Computed values

Calculations on the reaction cyclo[C(CHC)CH(O)CHCHCHCH]* + O* → cyclo[C(CHC)CH(O)CHCCHCH]* + OH* on Ru(10-11) with harmonic transition-state theory on rev-vdW-DF2 (remark: this method missed its lab check on barriers) yield a log10 k_fwd (s⁻¹ per site, unit coverages) at 200 °C of -1.3, a log10 k_fwd (s⁻¹ per site, unit coverages) at 300 °C of 1.3, a log10 k_fwd (s⁻¹ per site, unit coverages) at 400 °C of 3.0 and a base-10 logarithm of the per-site reverse rate constant in s⁻¹ at 300 °C and unit coverages of 5.5.
With harmonic transition-state theory on r²SCAN+rVV10//rev-vdW-DF2, we obtain for the surface reaction POF3_ads → PF2O_ads + F_ads on single-crystal Mo(110) (remark: the same calculation in rev-vdW-DF2 missed its lab check on barriers) a log10(k_f/s⁻¹) at 200 °C of 12.5, a log10(k_f/s⁻¹) at 300 °C of 12.5, a log10(k_f/s⁻¹) at 400 °C of 12.6, a base-10 logarithm of the per-site reverse rate constant in s⁻¹ at 300 °C and unit coverages of -1.0 and a log10 of the fraction of gas-phase collisions with the surface that lead to reaction at 300 °C of 0.0.
With harmonic transition-state theory on rev-vdW-DF2, we obtain for the reaction step from RhF6* and BH2* to RhF5* and BH2F* on the Rh(111) facet (remark: this method missed its lab check on barriers; further bonds break past the saddle) a log10 k_fwd (s⁻¹ per site, unit coverages) at 200 °C of 8.6, a log10 k_fwd (s⁻¹ per site, unit coverages) at 300 °C of 9.4, a log10 k_fwd (s⁻¹ per site, unit coverages) at 400 °C of 9.9 and a base-10 logarithm of the per-site reverse rate constant in s⁻¹ at 300 °C and unit coverages of 2.3.
With harmonic transition-state theory on RPBE//rev-vdW-DF2, we obtain for the reaction cyclo[C(CHCH)CHCHCHCH]* + O* → cyclo[C(CHCH)CCHCHCH]* + OH* on Ir(211) a log10 k_fwd (s⁻¹ per site, unit coverages) at 200 °C of -7.3, a log10 k_fwd (s⁻¹ per site, unit coverages) at 300 °C of -3.7, a log10 k_fwd (s⁻¹ per site, unit coverages) at 400 °C of -1.2 and a base-10 logarithm of the per-site reverse rate constant in s⁻¹ at 300 °C and unit coverages of -0.5.